DFT-HSE06 run on orthorhombic N2OSi2 (Cmc2_1), (H_i + V_N) complex, charge +1, spin 1/2, about C1 symmetry, nucleus: N with 3 Si at 1.70 to 1.73 Å, 3.17 Å from the atom with the most spin (remark: this charge is never the stable one) finished: isotropic ¹⁴N hfcc = 17.1 MHz, dipolar hyperfine coupling T of ¹⁴N (A∥ = A_iso + 2T) = 2.78 MHz, ¹⁴N quadrupole coupling constant e²qQ/h = -2.23 MHz, η = 0.24, net spin within the atom's Voronoi cell = 0.055 electrons, site-projected net spin of s character (PAW sphere) = 0.006 electrons
DFT-HSE06 run on wurtzite GaN (P6_3mc), W_i, charge +3, spin 1/2, about Cs symmetry, nucleus: N with 3 Ga at 1.96 to 1.98 Å and 1 W at 1.98 Å, 1.98 Å from the atom with the most spin, mean of 2 alike finished: isotropic ¹⁴N hfcc = -2.90 MHz, dipolar hyperfine coupling T of ¹⁴N (A∥ = A_iso + 2T) = 3.17 MHz, ¹⁴N quadrupole coupling constant e²qQ/h = 0.98 MHz, η = 0.60, net spin within the atom's Voronoi cell = 0.051 electrons, site-projected net spin of s character (PAW sphere) = -0.001 electrons
DFT-HSE06 run on wurtzite AlN (P63mc), C on Al's site, charge -2, spin 1/2, about Cs symmetry, nucleus: N with 4 Al at 1.83 to 1.89 Å, 2.75 Å from the atom with the most spin (remark: this charge is never the stable one) finished: isotropic ¹⁴N hfcc = 7.42 MHz, dipolar hyperfine coupling T of ¹⁴N (A∥ = A_iso + 2T) = 1.16 MHz, ¹⁴N quadrupole coupling constant e²qQ/h = -0.52 MHz, η = 0.83, net spin within the atom's Voronoi cell = 0.022 electrons, site-projected net spin of s character (PAW sphere) = 0.003 electrons
r²SCAN on HSE06 geometries run on beta-N4Si3 (P6_3/m), C_i, charge -1, spin 1/2, about Cs symmetry, nucleus: N with 1 C at 1.47 Å and 1 Si at 1.90 Å, part of the defect and with the most spin (remark: in a test radical the isotropic part was over 25% off the all-electron value) finished: isotropic ¹⁴N hfcc = 50.9 MHz, dipolar hyperfine coupling T of ¹⁴N (A∥ = A_iso + 2T) = 39.8 MHz